Within RPBE on r2SCAN+rVV10 geometries, one Sb atom on free-standing monolayer 1T-TiS2 with two S vacancies, one in each face and as close as they can be (remark: not checked against measurements; the empty opening is metastable) is found to have an E_b for penetration through the sheet, from the landing site of 1.11 eV.

An O atom (bonded to 1 Ga and 3 Zn at 1.86 to 2.09 Å) in amorphous 1:1:4 indium-gallium-zinc oxide (defect-free, quenched sample 4) was studied in r2SCAN with semicore states (remark: such values missed their lab check; a learned potential made the glass), where its ¹⁷O C_Q equals -3.19 MHz.

Within DFT (r2SCAN), an O vacancy with added N near the interface of amorphous Al2O3 on amorphous InGaZnO4 (2.0 Å into the amorphous Al2O3 from interface 2) (remark: one site in one model; a lower structure may be missing; its depth differs with its charge; not checked against measurements) is found to have a binding energy of N relative to a free N atom (positive if bound), charge state +2 before and after binding of 1.12 eV, a binding energy with respect to atomic N (positive = exothermic binding) at E_F = E_V of amorphous InGaZnO₄ of 1.12 eV and a N binding energy with E_F at midgap of a-InGaZnO₄ (free-atom reference, positive = bound) of 1.44 eV.

Within PBE0-D3(BJ)//ωB97X-D3(BJ), gaseous MoH2F3⁺ (triplet, rearranged, cation of: trifluorodihydridomolybdenum) (remark: the singlet is spin-contaminated, so the true gap is probably about twice this) is found to have an E_el(S = 0) − E_el(S = 1) of 0.36 eV.

Within binary-encounter-Bethe (BEB) theory on Hartree-Fock orbitals with an ωB97M-V threshold, gaseous MoF4Cl (name: chlorotetrafluoromolybdenum) (remark: not checked against measurements; Hartree-Fock's electronic state may differ from DFT's) is found to have an electron-impact ionisation rate coefficient for Maxwellian electrons at kT = 2 eV of 5.6e-17 m³/s, an electron-impact ionisation rate coefficient for Maxwellian electrons at kT = 3 eV of 6.1e-16 m³/s, an electron-impact ionisation rate coefficient for Maxwellian electrons at kT = 5 eV of 5.7e-15 m³/s and an electron-impact ionisation rate coefficient for Maxwellian electrons at kT = 10 eV of 4.2e-14 m³/s.

neutral Si–N hydrolysis of Si(NHSiH₃)₂F-NHSiH₃ (Si3N4 cluster model) in water (3 further explicit waters, in pure water, associative path) was studied in ωB97M-V/C-PCM//B3LYP-D4 (remark: this method missed its lab check; the change with temperature is unreliable; ωB97M-V's Si-N barriers are far below those from measured etch rates), where its common logarithm of the transition-state theory (TST) rate per bond per second in pure water at 80 °C equals 0.0 and its common logarithm of the transition-state theory (TST) rate per bond per second in pure water at 160 °C equals 0.6.

A Ga atom (bonded to 4 O at 1.84 to 1.88 Å) (the higher in coupling of 2 such) in amorphous indium gallium oxide with an atomic In:Ga ratio of 1:5 (defect-free, quenched sample 1) was studied in DFT (r2SCAN) (remark: such values missed their lab check; a learned potential made the glass), where its NQCC C_Q for Ga-71 equals 26.3 MHz and its quadrupole asymmetry parameter η equals 0.22.

wurtzite AlN doped with Sc (16.7% of all cation sites), with the dopants restricted to alternating c-planes (stress-free, Al40Sc8N48 cell, uniform polarization reversal through the layered hexagonal structure) was studied in DFT (r2SCAN), where its spontaneous polarization P_s (half the switched charge along c) equals 124.4 μC cm⁻².

Within r2SCAN with semicore states, an O atom (bonded to 1 In, 1 Ga and 2 Zn at 1.80 to 2.29 Å) in low-density amorphous InGaZnO₄ (5.53 g/cm³) (defect-free, quenched sample 1) (remark: such values missed their lab check; a learned potential made the glass; the sign means little, as η is near 1) is found to have a ¹⁷O C_Q of 2.29 MHz.

SiI₂N(C(CH₃)(NCH₃))(CH₃) adsorbed on the Si-terminated (111) surface of CoSi₂ was studied in rev-vdW-DF2, where its longest Si-I bond length in the adsorbate equals 2.58 angstrom.

the dissociation of adsorbed cyclo[C(CH₂CH₃)(SiH₂)CHCHCHCH] into adsorbed EtCp and SiH₂ on the Si-terminated IrSi(011) surface (lattice parameters b < a < c) was studied in rev-vdW-DF2 (remark: not checked against measurements), where its surface reaction energy ΔE, each adsorbate in its own cell equals 0.09 eV.

Within optB88-vdW//rev-vdW-DF2, the reaction AlH(N(CH3)3)* → Al(N(CH3)3)* + H* on Al-terminated RuAl(100) (remark: this method puts whole depositions too far uphill) is found to have a surface reaction energy ΔE, each adsorbate in its own cell of 0.43 eV.